With DFT-LDA, we obtain for half-Heusler UNiSn a density of states within about 0.4 eV of the Fermi level of 2.171 states/eV per atom, a spin polarisation near the Fermi level of 75.59 % and a largest spin moment on one atom of 1.676 μB. With r2SCAN meta-GGA, we obtain for Pb on the Ga site (next to 4 As) in ordered GaAs₀.₈Sb₀.₂ (space group I4̄) (1 out of 20) a lattice constant a of 9.175 Å, a lattice constant c of 5.816 Å, a mean distance from the doped site to its 4 nearest neighbours of 2.752 Å and a change in volume per atom of 2.644 %. With HSE06 hybrid DFT, we obtain for Ca2PdPtAu2Al4 (space group Amm2) a transverse speed of sound in a polycrystal of 1.629 km/s and an elastic Debye temperature of 202.8 K. Calculations on RuFe₂Al₃ (space group P4/mmm) with DFT (PBEsol) yield a theoretical band gap of 0.00 eV. Calculations on neutral antisite Si on the Ni sublattice (next to 8 Ni and 4 Si) in Ni₅Ga₂Si (space group I4/mmm) (cell size N_atoms = 32) with HSE12s yield a density of states within about 0.4 eV of the Fermi level of 0.367 states/eV per atom. With HISS+SOC, we obtain for the (11-20) surface of Cs2Y2S3Te (space group P3m1) (10.3 Å film) an ionization energy of 4.08 eV. Calculations on a neutral Pd vacancy (site 1 of 3) in Sc6Pd5In (space group C2/m) (24-atom cell) with HSE03 yield a density of states within about 0.4 eV of the Fermi level of 0.566 states/eV per atom. With r2SCAN meta-GGA, we obtain for Y substituting for Sn in Ti2Sn (space group P63/mmc) (1 in 12) a substitution energy of 2.84 eV. Calculations on InSb₃Se₆(010) (space group P2₁/m) (t_film = 6.1 Å) with DFT-LDA (remark: doubtful: it includes the strain energy of another functional's geometry) yield a surface energy of 0.57 J/m2. Experiment gives ZnSe (F-43m) a surface energy of 0.6 J/m² ((110) face, fracture energy, fracture experiments). With DFT (PBEsol), we obtain for the (101) surface of ZnSe (space group P42/mnm) (10.4 Å film) a surface energy of 0.41 J/m2. With DFT (PBEsol), we obtain for the (100) surface of Ba2SrIn (space group I-4) (14.1 Å film) a mean distance to the nearest neighbour of 3.473 Å, a distance between the film's outermost nuclei of 12.98 Å and a shortest distance between two atoms of 3.325 Å. With TM, we obtain for MoPd2Au2 (space group P-3m1) a density of states within about 0.4 eV of the Fermi level of 0.726 states/eV per atom. Calculations on Ta₄Rh₅ (space group I4/mmm) with PET-OMat-S (machine-learned potential) (remark: doubtful: the cell is unstable against strain in DFT) yield a shear modulus (Hill average) of 82.82 GPa, a Young's modulus (Hill average) of 221.9 GPa, an elastic constant C11 of 303.6 GPa, an elastic constant C12 of 201.4 GPa, an elastic constant C13 of 192.2 GPa and an elastic constant C33 of 294.0 GPa. With DFT (PBEsol), we obtain for P on the Mo site (4-fold site) in β′-MoO₃ (1 out of 8) a net spin moment of the cell of 1 μB and a largest spin moment on one atom of 0.379 μB. Calculations on Ru4NiAl4Ge (space group Cm) with r2SCAN meta-GGA yield a density of 8.229 g/cm³, a mean distance to the nearest neighbour of 2.514 Å, a lattice constant a of 12.57 Å, a lattice constant b of 4.193 Å, a lattice constant c of 5.120 Å and a β of the conventional cell of 105.9 °. Calculations on neutral antisite Ag on the Cu sublattice (next to 6 Ag and 5 Cu) in Ag₃Cu₄ (space group P1) (35-atom supercell, Cu-rich conditions) with MACE-MPA-0 (machine-learned potential) yield a formation energy of -0.12 eV. Calculations on TaMn₂B₄ (space group Immm) with DFT (PBEsol) yield a density of states within about 0.4 eV of the Fermi level of 0.380 states/eV per atom and a largest spin moment on one atom of 1.832 μB. With r²SCAN+rVV10, we obtain for H4MnPO5F (space group P-1) a largest spin moment on one atom of 4.425 μB. Calculations on Ga substituting for Si (site 3 of 3) in GeSiCSn (space group Cm) (8.33% Ga) with optPBE-vdW yield a density of states within about 0.4 eV of the Fermi level of 0.106 states/eV per atom. Calculations on the (010) surface of WAlO4 (space group P21/c) (9.0 Å film) with HISS (remark: doubtful) yield a theoretical band gap of 0.49 eV. With SOGGA, we obtain for a neutral Ni-site vacancy (site 5 of 5) in MnNi₁₄Sn (space group P4/mmm) (cell size N_atoms = 32) a density of states within about 0.4 eV of the Fermi level of 1.384 states/eV per atom, a spin polarisation near the Fermi level of -39.84 %, a net spin moment of the cell of 19.06 μB and a largest spin moment on one atom of 3.325 μB. Calculations on MoSi₂O₆ (space group C2/c) with HSE06 hybrid DFT yield a volume of 11.3 Å³/atom. Calculations on YSc₅Rh₃Pd₃ (space group Imm2) with DFT (PBEsol) yield a bulk modulus of 131 GPa. Calculations on the (100) surface of CaAl2Te4 (space group P4/nbm) (8.0 Å film) with DFT (PBEsol) yield an ionization energy of 5.71 eV.